gaseous Hf(N(SiH3)2)(CH3O)(MeCp)(CH3) / ωB97X-D3(BJ) / μ_tot 2.65 D
gaseous Zn(acac)2(py), acac: acetylacetonato, py: pyridine / PBE0-D3(BJ) / molecular dipole 3.93 D / energy of the highest-lying occupied molecular orbital -6.06 eV / theoretical HOMO/LUMO gap, ΔE_H-L 4.53 eV / ZPE correction to the electronic energy 830.3 kJ/mol / entropy at 298 K and standard pressure 683 J/(mol K) / wavenumber of the strongest IR-active mode in the harmonic approximation 1661 cm-1
gaseous Al(N(CH3)2)2(acac), acac: acetylacetonate / PBE0-D3(BJ) / magnitude of the electric dipole moment, μ 4.83 D / highest occupied molecular orbital (HOMO) level -5.34 eV / theoretical energy gap between the HOMO and LUMO 3.42 eV / zero-point correction 730.4 kJ/mol / entropy S°(T) at T = 298 K 567 J/(mol K)
gaseous Si(CH3)3(NHSi(NH2)3) / ωB97X-D3(BJ) / μ_tot 0.67 D
gaseous singlet CoH(CH3)Cp(CO) / ωB97X-D3(BJ) (remark: a species has a lower, rearranged form; a species is a high-lying singlet, not what would really form) / μ_tot 1.95 D
gaseous CoH(CO)3 / ωB97X-D3(BJ) / μ_tot 0.45 D
gaseous SiCl2(CH2CH2CH3)(OSiF(OSiH3)2) / ωB97X-D3(BJ) / μ_tot 2.10 D
gaseous CH3C(NH)NH2 / PBE0-D3(BJ) / magnitude of the electric dipole moment, μ 2.96 D / highest occupied molecular orbital (HOMO) level -6.93 eV / theoretical energy gap between the HOMO and LUMO 6.58 eV / zero-point correction 227.2 kJ/mol / entropy S°(T) at T = 298 K 297 J/(mol K)